Calculated properties

Within AM05, cubic MgN2O6 [No. 205] (constrained to the MnN2O6 lattice) is found to have a calculated band gap of 3.78 eV.